Simulation summary

Compound & Symmetry & System & Functional & Remark & Formation energy from the elements [eV/atom] & experimental value \\
\hline
HMnOCl & #36 & - & r²SCAN & - & -1.5 & - \\
Au2C3S3 & P-1 & - & BEEF-vdW & doubtful: it includes the strain energy of another functional's geometry & 0.1 & - \\
Cs4Pd2Te3Se & Cmc21 & Cm order with 50% unlike pairs & MACE-MPA-0 (machine-learned potential) & - & -0.8 & - \\
Hf$_3$Fe$_4$Al & #166 & - & vdW-DF2 & - & -0.4 & - \\
Sc3ZnO & Cmcm & - & r²SCAN & - & -1.5 & - \\
In5B2P5As2 & Imm2 & - & MACE-MPA-0 (machine-learned potential) & - & 0.0 & - \\
CoNiSe$_3$ & #148 & - & r²SCAN & - & -0.3 & - \\
Sn$_5$Ge$_3$Si$_4$ & #156 & - & r²SCAN & - & 0.2 & - \\
K$_2$O & #136 & - & HSE & doubtful: it includes the strain energy of another functional's geometry & -1.0 & K2O (anti-fluorite, Fm-3m): formation enthalpy -86.4 kcal/mol (298 K) \\
MgPb2Hg2Te5 & Imm2 & - & TPSS & doubtful: it includes the strain energy of another functional's geometry & -0.3 & - \\
WZr$_2$Mo$_2$C$_5$ & #160 & - & r²SCAN & - & -0.3 & - \\
Ag$_8$Al$_3$Ga$_3$ & #6 & ordered, space group Pm, 42% unlike pairs & HSE & doubtful: it includes the strain energy of another functional's geometry & 0.0 & - \\
In$_2$Sn$_7$ & #162 & - & PBEsol+D3(BJ) & doubtful: it includes the strain energy of another functional's geometry & 0.0 & - \\
BaZnCu$_2$P$_2$ & #164 & - & GGA-PBEsol & - & -0.5 & - \\
Sc4AuCu2Ga & R-3m & - & r²SCAN+SOC & - & -0.6 & - \\
MgHgSe$_2$ & #160 & - & WC & doubtful: it includes the strain energy of another functional's geometry & -0.7 & - \\